When Hf0.5Zr0.5O2 in the tetragonal P42/nmc phase with 6.25% strontium and 12.5% tantalum substitution on the cation sublattice (cell and ions relaxed to zero stress, single Hf13Zr13Ta4Sr2O64 SQS cell) is calculated with PBEsol (remark: not checked against measurements; the tetragonal cell is distorted, and is tetragonal only on average), the short lattice constant of the pseudocubic cell is 5.099 angstrom, the intermediate pseudocubic lattice parameter is 5.116 angstrom and the longest edge of the pseudocubic cell is 5.144 angstrom. We ran r²SCAN+rVV10 on polar orthorhombic (Pca21) HfO2 with Al on 12.5% of the cation sites and compensating vacancies on 3.12% of the O sites (clamped to the polar phase's (111) plane at -2% biaxial strain, in its own lowest orientation, one quasi-random Hf28Al4O62 cell) (remark: not checked against measurements) and found that its short lattice constant of the pseudocubic cell is 4.936 angstrom, its intermediate pseudocubic lattice parameter is 4.985 angstrom and its longest edge of the pseudocubic cell is 5.194 angstrom. When m-HfO2 (space group P21/c) with La on 12.5% of the cations and 3.12% of the O sites vacant for charge compensation, dopants filling successive adjacent cation planes perpendicular to the polar phase's a axis (variable-cell relaxation to zero stress, Hf28La4O62 supercell) is calculated with r2SCAN (remark: not checked against measurements), the short lattice constant of the pseudocubic cell is 5.189 angstrom, the intermediate pseudocubic lattice parameter is 5.196 angstrom and the longest edge of the pseudocubic cell is 5.367 angstrom. We ran r²SCAN+rVV10 on antipolar orthorhombic (Pbca) HfO2 with Ba on 3.12% of the cation sites and Nb on 6.25% of the cation sites (stress-free, one quasi-random Hf29Nb2BaO64 cell) (remark: not checked against measurements) and found that its short lattice constant of the pseudocubic cell is 5.008 angstrom, its intermediate pseudocubic lattice parameter is 5.069 angstrom and its longest edge of the pseudocubic cell is 5.236 angstrom. We ran PBEsol on tetragonal (P42/nmc) ZrO2:Tb with Tb at a cation-site fraction of 12.5% and compensating V_O at an O-site fraction of 3.12% (cell and ions relaxed to zero stress, single Zr28Tb4O62 SQS cell) (remark: not checked against measurements) and found that its short lattice constant of the pseudocubic cell is 5.119 angstrom, its intermediate pseudocubic lattice parameter is 5.121 angstrom and its longest edge of the pseudocubic cell is 5.146 angstrom. When polar Pca2₁ HfO2 containing La on 6.25% of cation sites together with compensating O-site vacancies on 1.56% of O sites (Hf30La2O63 SQS supercell, one configuration, matched to the polar phase's (001) plane at +3% biaxial strain, own lowest-energy orientation) is calculated with r2SCAN (remark: not checked against measurements), the short lattice constant of the pseudocubic cell is 5.020 angstrom, the intermediate pseudocubic lattice parameter is 5.208 angstrom and the longest edge of the pseudocubic cell is 5.439 angstrom. When antipolar orthorhombic (Pbca) Hf0.5Zr0.5O2 with Mg on 6.25% of the cation sites and compensating vacancies on 3.12% of the O sites (clamped to the polar phase's (001) plane at +2% biaxial strain, in its own lowest orientation, one quasi-random Hf15Zr15Mg2O62 cell) is calculated with LDA (remark: not checked against measurements), the short lattice constant of the pseudocubic cell is 4.897 angstrom, the intermediate pseudocubic lattice parameter is 5.102 angstrom and the longest edge of the pseudocubic cell is 5.270 angstrom. We ran r²SCAN+rVV10 on monoclinic (P21/c) Hf0.5Zr0.5O2 with Al on 9.38% of the cation sites and V on 9.38% of the cation sites (stress-free, one quasi-random Hf13Zr13Al3V3O64 cell) (remark: not checked against measurements) and found that its short lattice constant of the pseudocubic cell is 5.061 angstrom, its intermediate pseudocubic lattice parameter is 5.074 angstrom and its longest edge of the pseudocubic cell is 5.340 angstrom.